Q: What does PET-OMATPES (a learned potential) give for a Σ5 twist (100) grain boundary in Co, second form, with B in hole 1 and B in hole 2 and S in hole 3?
A: The per-defect segregation energy is -1.99 eV, the interfacial energy of the grain boundary is -1.49 J m⁻² and the grain boundary excess volume is 0.740 angstrom.

Q: What does r2SCAN (relaxing) give for a Σ17(410) grain boundary in Cu with O in hole 1 and O in hole 2?
A: The per-defect segregation energy is -1.29 eV, the interfacial energy of the grain boundary is -0.568 J m⁻² and the grain boundary excess volume is 0.863 angstrom.

Task: estimate the PET-MAD (a learned potential) result for the Mo Σ5(310) GB with interstitial O (site 3) and with C and O substituting for Mo at the large- and small-volume sites, respectively.
Answer: per-defect segregation energy -2.12 eV and grain boundary excess volume 1.63 angstrom

Q: What does PET-MAD (a learned potential) give for a (10-11) GB in Ru with S substituting for Ru at the site of large Voronoi volume?
A: The per-defect segregation energy is 0.0220 eV and the grain boundary excess volume is 1.14 angstrom.

Q: What does PET-MAD (a learned potential) give for a (10-11) grain boundary in Ru with C in hole 2 and O for its tight atom?
A: The per-defect segregation energy is -0.843 eV and the grain boundary excess volume is 1.31 angstrom.

Q: What does DFT-r2SCAN give for the Σ3 twist (110) molybdenum grain boundary with an impurity C atom occupying interstice 1?
A: The per-defect segregation energy is -0.596 eV, the interfacial energy of the grain boundary is 0.247 J m⁻², the grain boundary excess volume is 0.247 angstrom and the area-specific resistance (ASR) is 1.347 fΩ m².

Task: estimate the DFT-r2SCAN result for a Σ3 (110) twist grain boundary in Mo with substitutional S at the tight site.
Answer: per-defect segregation energy -0.934 eV, grain boundary excess volume 0.697 angstrom and area-specific resistance (ASR) 0.9547 fΩ m²

Q: What does DFT-r2SCAN give for a Σ17(530) grain boundary in Mo with O at interstitial site 3?
A: The per-defect segregation energy is -2.28 eV, the interfacial energy of the grain boundary is 0.806 J m⁻², the grain boundary excess volume is 0.436 angstrom and the area-specific resistance (ASR) is 1.004 fΩ m².

Q: What does PET-MAD (a learned potential) give for a Σ13(510) boundary in copper decorated with carbon at interstitial void 2?
A: The per-defect segregation energy is -0.558 eV and the grain boundary excess volume is 0.373 angstrom.

Task: estimate the PET-MAD (a learned potential, grain ang: 16, relaxed ang: 11) result for a Σ11(113) grain boundary in Ir with H in hole 1 and Cl for its tight atom.
Answer: per-defect segregation energy -1.03 eV, interfacial energy of the grain boundary -2.23 J m⁻² and grain boundary excess volume 1.63 angstrom

Task: estimate the PET-MAD (a learned potential) result for the Σ11(113) Cu GB with co-segregated O (interstitial position 1) and C (large-volume substitutional site) in a 2-fold cell.
Answer: per-defect segregation energy -0.332 eV, interfacial energy of the grain boundary -0.155 J m⁻² and grain boundary excess volume 0.840 angstrom

Q: What does PET-MAD (a learned potential) give for a Σ3(112) grain boundary in Mo with S in hole 1 and C in hole 2 and O in hole 3, in a 3-fold cell?
A: The per-defect segregation energy is -0.79 eV, the interfacial energy of the grain boundary is -0.453 J m⁻² and the grain boundary excess volume is 0.779 angstrom.

Task: estimate the PET-MAD (a learned potential) result for a (11-21) grain boundary in Ru with its roomy atom taken out.
Answer: per-defect segregation energy -0.889 eV, interfacial energy of the grain boundary 1.72 J m⁻² and grain boundary excess volume 0.407 angstrom

Task: estimate the r2SCAN (relaxing) result for the Σ17(410) Cu GB with C_i at site 3 and S_Cu at the tight site.
Answer: per-defect segregation energy -0.901 eV, interfacial energy of the grain boundary -0.0915 J m⁻², grain boundary excess volume 1.03 angstrom and area-specific resistance (ASR) 0.7355 fΩ m²

Task: estimate the PET-MAD (a learned potential) result for a Σ17(410) grain boundary in W, second form, with B in hole 2.
Answer: per-defect segregation energy -4.22 eV and grain boundary excess volume 0.375 angstrom

Q: What does PET-MAD (a learned potential) give for a (20-21) grain boundary in Ru with S in hole 1 and O for its roomy atom?
A: The per-defect segregation energy is -1.14 eV, the interfacial energy of the grain boundary is -0.696 J m⁻² and the grain boundary excess volume is 0.987 angstrom.